Calculated properties

Calculations on a slab model of the (101̄0) surface of Fe₂Ni (film thickness ~10 Å, {211}-oriented with respect to the parent cubic axes, Al in place of the outermost Fe) with DFT-LDA yield a density of states within about 0.2 eV of the Fermi level of 1.045 states/eV per atom, a spin polarisation near the Fermi level of -34.55 % and a largest spin moment on one atom of 2.151 μB.

With DFT (PBE), we obtain for an isolated sheet of PdTaNbS₆ (Cm) (layer count 2) a density of states within about 0.2 eV of the Fermi level of 0.161 states/eV per atom.

Calculations on a (100)-oriented La₂Ni₂In surface (P4/mbm) (thickness t = 15.0 Å) with r2SCAN meta-GGA yield a density of states within about 0.2 eV of the Fermi level of 0.736 states/eV per atom.

Calculations on the (110) surface of RuO2 (Pa-3) (6.8 Å film) with r2SCAN meta-GGA yield a density of states within about 0.2 eV of the Fermi level of 0.568 states/eV per atom.

Calculations on a (010)-oriented NbW₂Mo₂ surface (Fmm2) (thickness t = 6.7 Å) with AM05 yield a density of states within about 0.2 eV of the Fermi level of 0.993 states/eV per atom.

Calculations on a (001)-oriented HfTa₂Ge₂Si₄ surface (C222) (thickness t = 13.4 Å) with DFT (PBEsol) yield a density of states within about 0.2 eV of the Fermi level of 0.491 states/eV per atom.

With DFT (PBE), we obtain for a (110) film of ZrC (about 8 Å thick) a density of states within about 0.2 eV of the Fermi level of 0.458 states/eV per atom.

Calculations on a (110)-oriented PtNiGeSi surface (P4mm) (thickness t = 9.4 Å) with r2SCAN meta-GGA yield a density of states within about 0.2 eV of the Fermi level of 0.222 states/eV per atom.

With DFT (PBEsol), we obtain for Ta₂NbGe₃Si₃ (C2) a density of states within about 0.2 eV of the Fermi level of 0.371 states/eV per atom.

With DFT (PBE), we obtain for a slab model of the (001) surface of NiSi (approximately 11 Å thick, with Co on the outermost Ni sites) a density of states within about 0.2 eV of the Fermi level of 0.361 states/eV per atom.

Calculations on the (010) surface of LaAu (Cmcm) (17.0 Å film) with DFT (PBEsol) yield a density of states within about 0.2 eV of the Fermi level of 0.925 states/eV per atom.

With DFT (PBEsol), we obtain for a (111)-oriented Pd surface (Fm3̄m) (thickness t = 6.8 Å) a density of states within about 0.2 eV of the Fermi level of 2.543 states/eV per atom.

With SCAN, we obtain for monteponite (CdO) (remark: doubtful) a density of states within about 0.2 eV of the Fermi level of 0.015 states/eV per atom.

Calculations on a (0001)-oriented Hf₃Sb surface (P6₃/mmc) (thickness t = 7.7 Å) with PBE+rVV10L yield a density of states within about 0.2 eV of the Fermi level of 1.105 states/eV per atom.

With DFT (PBE), we obtain for a slab model of the (110) surface of BP (approximately 10 Å thick, with Sb on the outermost P sites) a density of states within about 0.2 eV of the Fermi level of 0.181 states/eV per atom.

With PBEsol+D3, we obtain for a (010)-oriented LiB₂C₄ surface (Amm2) (thickness t = 7.9 Å) a density of states within about 0.2 eV of the Fermi level of 0.452 states/eV per atom.

Calculations on an isolated sheet of NbW₃S₄Se₄ (Cm) (layer count 2) with DFT-LDA yield a density of states within about 0.2 eV of the Fermi level of 0.354 states/eV per atom.

Calculations on a slab model of the (010) surface of FeSb₂ (approximately 10 Å thick, with As on the outermost Sb sites) with DFT (PBE) yield a density of states within about 0.2 eV of the Fermi level of 0.794 states/eV per atom, a spin polarisation near the Fermi level of -33.41 % and a largest spin moment on one atom of 1.861 μB.

Calculations on a (112̄0)-oriented PtCdAl₄ surface (R3̄m) (thickness t = 8.5 Å) with DFT (PBEsol) yield a density of states within about 0.2 eV of the Fermi level of 0.355 states/eV per atom.

With r2SCAN meta-GGA, we obtain for a (001)-oriented bcc In surface (thickness t = 7.6 Å) (remark: doubtful) a density of states within about 0.2 eV of the Fermi level of 0.383 states/eV per atom.

Calculations on PdNiGeSi (P2₁/m) with r2SCAN+rVV10 yield a density of states within about 0.2 eV of the Fermi level of 0.332 states/eV per atom.

With WC, we obtain for rhombohedral Bi (R3̄m) (remark: doubtful) a density of states within about 0.2 eV of the Fermi level of 0.081 states/eV per atom.

Calculations on the (010) surface of Ta2NbCN2 (Amm2) (4.6 Å film) with DFT-LDA yield a density of states within about 0.2 eV of the Fermi level of 1.066 states/eV per atom.

With r2SCAN meta-GGA, we obtain for a slab model of the (112̄0) surface of LuLa (~11 Å thick) a density of states within about 0.2 eV of the Fermi level of 1.667 states/eV per atom.

Calculations on a sheet of MoVTe4 (Pmma) (2 layers) with DFT-LDA yield a density of states within about 0.2 eV of the Fermi level of 0.665 states/eV per atom.

Calculations on the (311) surface of Au (Fm-3m) (11.1 Å film) with DFT (PBE) yield a density of states within about 0.2 eV of the Fermi level of 0.324 states/eV per atom.

Calculations on a (101̄0)-oriented MoRe surface (R3̄m) (thickness t = 4.0 Å) with DFT (PBE) yield a density of states within about 0.2 eV of the Fermi level of 1.290 states/eV per atom.

Calculations on a (112̄0)-oriented CrNbC₂ surface (P6̄m2) (thickness t = 8.7 Å) with DFT (PBEsol) (remark: doubtful) yield a density of states within about 0.2 eV of the Fermi level of 0.752 states/eV per atom.

Calculations on the (11-20) surface of PtCoO2 (R-3m) (8.6 Å film) with DFT (PBE) yield a density of states within about 0.2 eV of the Fermi level of 0.556 states/eV per atom.

With r2SCAN meta-GGA, we obtain for the (001) surface of Fe2Si (I4/mmm) (4.4 Å film) a density of states within about 0.2 eV of the Fermi level of 0.677 states/eV per atom, a spin polarisation near the Fermi level of -34.44 % and a largest spin moment on one atom of 2.431 μB.

Calculations on a (010)-oriented Pt₆STe₅ surface (Cm) (thickness t = 5.8 Å) with DFT (PBEsol) yield a density of states within about 0.2 eV of the Fermi level of 0.476 states/eV per atom.

With LDA (VWN), we obtain for the (0001) surface of Au3Mg2 (P-3m1) (16.8 Å film) (remark: doubtful) a density of states within about 0.2 eV of the Fermi level of 0.376 states/eV per atom.